Simulation summary

Calculations on neutral Sr on the Ba site in WCoSrBaO6 (F-43m, No. 216) (pure-element reservoirs, 40-atom supercell) with PBEsol (remark: not the ground state) yield a formation energy of 0.0 eV.
Calculations on a neutral Sb monovacancy in Ga4PAs2Sb (P-4m2, No. 115) (pure-element reservoirs, 32-atom supercell) with r²SCAN yield a formation energy of 2.9 eV.
Calculations on a neutral Se vacancy (site 3 of 3) in Zn7SSe6 (Imm2) (28-atom cell, from the pure elements) with r²SCAN yield a formation energy of 3.9 eV.
With r²SCAN+rVV10, we obtain for a neutral O monovacancy (site 3 of 8) in Ti3SiO8 (Cm, No. 8) (pure-element reservoirs, 36-atom supercell) (remark: doubtful: it includes the strain energy of another functional's geometry) a formation energy of 6.2 eV.